Calculated properties

Compound  Symmetry  System  Functional  Remark  Result
RuMn₂C₆N₆  P3̄1m  -  TM  -  largest local spin magnetic moment μ_spin 4.425 μB
Zn₂ZrSc  Fm3̄m  -  DFT-LDA  -  elastic tensor component C44 75.96 GPa; ν (Hill average) 0.315; aggregate compressional wave velocity VP 5.102 km/s; isotropic aggregate VS 2.652 km/s; Debye characteristic temperature from elastic data 341.7 K
In5N2PAs2  Cm  neutral Cu interstitial, 30-atom cell  DFT (PBEsol)  -  D(E) averaged from about 0.4 eV below to about 0.4 eV above EF 0.126 states/eV per atom
(100) ZrNiGeAs surface  P4/nmm  7.4 Å film  r2SCAN+rVV10  -  γ_surf 1.82 J m-2
(100) In₂ZnAg₄ surface  C2/m  11.9 Å film  HSE06 hybrid DFT  doubtful  D(E) averaged from about 0.2 eV below to about 0.2 eV above EF 0.357 states/eV per atom
Al₂Ru₃Ge  P2/m  -  PBEsol+DMFT  -  calculated bandgap 0.00 eV
Al₂ZnW  I4̄m2  W-site Ta, 1 in 9  DFT-LDA  doubtful: it includes the strain energy of another functional's geometry  ΔE_sub -0.23 eV
(101̄0) Ni₃Sc₂Si surface  P6₃/mmc  12.8 Å film  HSE12  doubtful: it includes the strain energy of another functional's geometry  γ_surf 1.92 J m-2
(100) Pt₇ZrGe₂ surface  I4/mmm  4.0 Å film  DFT (PBEsol)  -  calculated bandgap 0.00 eV
(101̄1) AgYSSe surface  R3̄m  11.2 Å film  DFT-LDA  -  EA 4.12 eV
(100) CdSbP surface  C2  4.4 Å film  MS0  -  ionization energy 4.68 eV
Pd₃Zr  I4/mmm  -  SOGGA  -  lowest Γ-point phonon frequency excluding acoustic modes (imaginary reported as negative) 145.6 cm⁻¹
VMo2  C2/m  (001) surface, 4.4 Å film  r2SCAN meta-GGA  -  work function 4.54 eV
AlAg₂Ba  P6₃/mmc  -  HSE03+SOC  -  calculated bandgap 0.00 eV
InAuTe₂  P2₁  Te-site Se (4-fold site), 1 in 16  r2SCAN meta-GGA  doubtful: it includes the strain energy of another functional's geometry  ΔE_sub -0.21 eV
HgCu₂O₄  I4₁/a  Hg-site Ga, 1 in 4  DFT (PBEsol)  -  calculated largest gap near EF 0.221 eV; calculated energy separation between the highest filled and lowest empty states 0.000 eV
(110) IrMnHf₂ surface  P4/mmm  6.7 Å film  HSE06 hybrid DFT  -  D(E) averaged from about 0.2 eV below to about 0.2 eV above EF 0.495 states/eV per atom; spin polarization near the Fermi level -24.24 %; largest local spin magnetic moment μ_spin 3.935 μB
Cu₁₂PtNi₃  Im3̄m  -  PET-OMat-S (machine-learned potential)  -  cell volume per atom 11.9 Å³ per atom
BiLaO₂I₂  P4mm  -  r2SCAN+rVV10  -  onset of the high-absorption region (α ≥ 10/μm) 3.393 eV; power reflection coefficient at 589 nm 20.52 %; real part of the complex refractive index at 589 nm 2.656; absorption index k at 589 nm 0.000; real part of the complex refractive index at 193 nm 1.689; absorption index k at 193 nm 1.460
(100) SnCu₃Pt₄ surface  I4/mmm  10.0 Å film  SevenNet-0 (machine-learned potential)  -  γ_surf 1.42 J m-2
Ga₄Ca₃Sr₃P₈  C2  -  DFT (PBEsol)  -  hole conductivity effective mass (directional harmonic mean) 0.300 m0; enthalpy of mixing ΔH_mix from the C2/c end members Sr₃Ga₂P₄ and Ca₃Ga₂P₄ 7.295 meV atom⁻¹
V3Au2  I4/mmm  neutral Au vacancy, 25-atom cell  vdW-DF-C09  -  D(E) averaged from about 0.4 eV below to about 0.4 eV above EF 0.855 states/eV per atom
Ti3Nb3Ge2Si  P31m  neutral Nb-on-Ti antisite, 27-atom cell  r2SCAN meta-GGA  -  avg. 1NN radial relaxation around the defect (+ outward, − inward) 0.015 Å; maximum change in position of a host atom 0.056 Å
AlInB₄N₆  P3m1  In-site Si, 1 in 4  DFT (PBEsol)  -  calculated energy separation between the highest filled and lowest empty states 0.279 eV
(101̄0) Ga₃RhIr₂Zr₃ surface  P6̄2m  6.2 Å film  PET-OMat-S (machine-learned potential)  -  γ_surf 1.92 J m-2
Ga₆NiFe  Pmn2₁  -  HSE06 hybrid DFT  doubtful: it includes the strain energy of another functional's geometry  enthalpy of mixing ΔH_mix from the P42/mnm end members NiGa₃ and FeGa₃ -8.030 meV atom⁻¹
Ga₂ZnCuLa  I4̄m2  neutral missing Cu atom, 25-atom cell  DFT (PBEsol)  -  D(E) averaged from about 0.4 eV below to about 0.4 eV above EF 0.466 states/eV per atom
BeZnSi2P4  I-4  Cu substituting for Zn, 1 in 4  HSE06 hybrid DFT  doubtful: it includes the strain energy of another functional's geometry  ΔE_sub 1.37 eV
InCu₂Hf  -  (110)-oriented film, about 9 Å thick, with Ni for the outermost Cu  DFT (PBEsol)  -  average nearest-neighbor distance 2.618 Å; thickness between the outermost atoms 6.949 Å; first-neighbor distance from a substitutional site to the film's host atoms 2.547 Å
NbHf₂Te₆  C2/m  ultrathin sheet, 1 layer  r2SCAN+D3(BJ)  -  average nearest-neighbor distance 2.846 Å; thickness between the outermost atoms 3.583 Å; length of lattice vector a 3.868 Å; unit cell dimension b 20.11 Å
GaInNAs  R3m  -  DFT (PBEsol)  -  E_form 0.04 eV atom⁻¹
Nb₂ZrSnS₈  P2/m  -  HSE06+D3(BJ)  -  D(E) averaged from about 0.4 eV below to about 0.4 eV above EF 0.340 states/eV per atom